Simulation summary

Q: What does r2SCAN+rVV10 with HSE06 band edges give for a rutile IrO2 (100) contact on trigonal Ho2O2Se (01-11) (remark: this method failed a lab check: a barrier's change between two metals on one substrate; 4f levels left out)?
A: The electron barrier height is 2.65 eV and the hole barrier height is 0.31 eV.

Task: estimate the r2SCAN with HSE06 band edges result for TaPt2 on InAlP2(001) (remark: this method failed its lab check).
Answer: electron barrier height 1.21 eV and hole barrier height 1.02 eV

Task: estimate the r2SCAN+rVV10 with HSE06 band edges result for a cubic LaPt2 (111) contact on trigonal SiO2 (10-10) (remark: this method failed a lab check: a barrier's change between two metals on one substrate).
Answer: electron barrier height 3.27 eV and hole barrier height 4.60 eV

Task: estimate the r2SCAN+rVV10 with HSE06 band edges result for the interface between Ni (111) and PbWO4 (101).
Answer: electron barrier height 2.00 eV

Q: What does r2SCAN with HSE06 band edges give for a film of Ni2In3 on AlP (110) (remark: this method failed its lab check)?
A: The electron barrier height is 0.91 eV and the hole barrier height is 1.35 eV.

Task: estimate the r2SCAN with HSE06 band edges result for a film of LaPd3 on c-BN (001) (remark: this method failed its lab check).
Answer: electron barrier height 3.61 eV and hole barrier height 2.18 eV

Q: What does r2SCAN with HSE06 band edges give for a film of Pt2Si on 4H-SiC (000-1) (remark: this method failed its lab check)?
A: The electron barrier height is 1.26 eV and the hole barrier height is 1.88 eV.
In experiments on Pt2Si on SiC (α), the Schottky barrier for electrons is 1.26 eV (n-type, polycrystalline silicide contact).

Task: estimate the r2SCAN+rVV10 with HSE06 band edges result for P63/mmc Mg(0001) on P4/mbm KAlF4(001) (remark: this method failed a lab check: a barrier's change between two metals on one substrate).
Answer: electron barrier height 5.11 eV and hole barrier height 4.59 eV

Task: estimate the r2SCAN+rVV10 with HSE06 band edges result for the interface between Ni (111) and quartz-structured SiO2 (0001).
Answer: electron barrier height 2.90 eV
In the lab, Ni on SiO2 (amorphous) shows a Schottky barrier for electrons of 3.65 eV (film, SiO2 electron affinity taken as 0.9 eV, C-V).

Task: estimate the r2SCAN+rVV10 with HSE06 band edges result for P42/mnm IrO2(100) on R-3m Sr3V2O8(01-12) (remark: this method failed a lab check: a barrier's change between two metals on one substrate).
Answer: electron barrier height 2.57 eV and hole barrier height 2.66 eV

Q: What does r2SCAN with HSE06 band edges give for a film of TaIr on AlGaN2 (0001) (remark: this method failed its lab check)?
A: The electron barrier height is 1.65 eV and the hole barrier height is 2.54 eV.

Task: estimate the r2SCAN+rVV10 with HSE06 band edges result for a tetragonal ZrAl3 (001) contact on cubic ZnS (110) (remark: this method failed a lab check: a barrier's change between two metals on one substrate).
Answer: electron barrier height 1.22 eV and hole barrier height 2.18 eV

Q: What does r2SCAN with hybrid band edges give for the 1L-MoSe2/amorphous Hf0.9Si0.1O2 interface (remark: a learned potential made the glass; this method failed its lab check)?
A: The E_c(Hf0.9Si0.1O2) - E_c(MoSe2) is 2.058 eV and the E_v(MoSe2) - E_v(Hf0.9Si0.1O2) is 2.623 eV.

Task: estimate the r2SCAN with HSE06 band edges result for a film of IrO2 on diamond (001) (remark: this method failed its lab check).
Answer: electron barrier height 4.08 eV and hole barrier height 1.21 eV

Q: What does r2SCAN+rVV10 with HSE06 band edges give for a tetragonal TiAlN2 (001) [rock salt (100)] contact on orthorhombic GeF2 (011) (remark: this method failed a lab check: a barrier's change between two metals on one substrate)?
A: The electron barrier height is 1.19 eV and the hole barrier height is 3.96 eV.

Q: What does r2SCAN with HSE06 band edges give for a film of MoN on c-BN (110) (remark: this method failed its lab check)?
A: The electron barrier height is 4.54 eV and the hole barrier height is 1.25 eV.

Task: estimate the r2SCAN with HSE06 band edges result for Hf2Au on F-terminated diamond(001) (remark: this method failed its lab check).
Answer: electron barrier height 1.38 eV and hole barrier height 3.91 eV

Q: What does r2SCAN with HSE06 band edges give for a film of PtSn4 on Ga2AsSb (001) (remark: this method failed its lab check)?
A: The electron barrier height is 0.18 eV and the hole barrier height is 0.23 eV.

Task: estimate the r2SCAN+rVV10 with HSE06 band edges result for a fluorite-type NiSi2 (110) contact on α-BiTaO4 (010) (remark: this method failed a lab check: a barrier's change between two metals on one substrate).
Answer: electron barrier height 2.82 eV and hole barrier height 1.39 eV

Q: What does r2SCAN with HSE06 band edges give for a film of V on Ge (110) (remark: this method failed a lab check: a barrier's change between two contacts on one III–V crystal; this method failed a lab check: a barrier's change between two nitrides or other such compounds on Si or Ge)?
A: The electron barrier height is 0.58 eV and the hole barrier height is 0.07 eV.

Task: estimate the r2SCAN with HSE06 band edges result for Re on 6H-SiC(000-1) (remark: this method failed its lab check).
Answer: electron barrier height 1.03 eV and hole barrier height 1.88 eV
In the lab, Re on SiC (6H) shows a Schottky barrier for electrons of 0.8 eV (single crystal, (0001) face, 298 K, n-type, Si-face, XPS).

Q: What does r2SCAN with HSE06 band edges give for a film of Hf2Ni on SiGe (001) (remark: this method failed its lab check)?
A: The electron barrier height is 0.50 eV and the hole barrier height is 0.54 eV.

Q: What does r2SCAN with HSE06 band edges give for a film of Zn on AlP (110) (remark: this method failed a lab check: a barrier's change between two contacts on one III–V crystal; this method failed a lab check: a barrier's change between two nitrides or other such compounds on Si or Ge)?
A: The electron barrier height is 0.86 eV and the hole barrier height is 1.40 eV.

Q: What does r2SCAN+rVV10 with HSE06 band edges give for an α-Pt2Si (100) contact on monoclinic Lu2SiO5 (11-1) (remark: this method failed a lab check: a barrier's change between two metals on one substrate)?
A: The electron barrier height is 3.12 eV and the hole barrier height is 3.39 eV.

Task: estimate the r2SCAN+rVV10 with HSE06 band edges result for the interface between Pd (111) and Sc2Si2O7 (111).
Answer: electron barrier height 2.72 eV

Task: estimate the r2SCAN with HSE06 band edges result for CaSi on α-Ga2O3(0001) (remark: this method failed its lab check).
Answer: electron barrier height -0.03 eV and hole barrier height 4.65 eV

Q: What does r2SCAN+rVV10 with HSE06 band edges give for Fm-3m Co2MnSn(111) on P63mc CdSe(10-10) (remark: this method failed a lab check: a barrier's change between two metals on one substrate)?
A: The electron barrier height is 0.31 eV and the hole barrier height is 1.15 eV.

Task: estimate the r2SCAN+rVV10 with HSE06 band edges result for a hexagonal Ti (0001) contact on β-Ba2TiO4 (10-1) (remark: this method failed a lab check: a barrier's change between two metals on one substrate).
Answer: electron barrier height 1.38 eV and hole barrier height 4.39 eV

Q: What does r2SCAN+rVV10 with HSE06 band edges give for Pm-3m Sc3InN(110) on Cmcm YBO3(100) (remark: this method failed a lab check: a barrier's change between two metals on one substrate)?
A: The electron barrier height is 2.27 eV and the hole barrier height is 4.85 eV.

Q: What does r2SCAN with HSE06 band edges give for a film of PtSi on Si (001), with C segregated at the interface (remark: this method failed its lab check)?
A: The electron barrier height is 0.69 eV and the hole barrier height is 0.43 eV.

Task: estimate the r2SCAN+rVV10 with HSE06 band edges result for the 1L-SnS2/Pd (111) interface (remark: this method failed a lab check: a barrier's change between two contacts, against spectra).
Answer: electron barrier height 0.395 eV and hole barrier height 2.069 eV

Task: estimate the r2SCAN+rVV10 with HSE06 band edges result for the interface between Mo (110) and zinc blende-structured BN (110).
Answer: electron barrier height 3.06 eV